formula; symmetry; case; method; energy relative to the unstrained structure at 1% tensile strain [meV per atom]; energy relative to the unstrained structure at 2.5% tensile strain [meV per atom]; energy relative to the unstrained structure at 5% tensile strain [meV per atom]; energy relative to the unstrained structure at 7.5% tensile strain [meV per atom]; energy relative to the unstrained structure at 10% tensile strain [meV per atom]; energy relative to the unstrained structure at 12.5% tensile strain [meV per atom]
stannic sulfide; No. 164; 1T polytype, in tension along [2-1-10], other stresses relaxed; r²SCAN+rVV10; 0.9; 5.1; 19.1; 39.7; 65.5; 95.2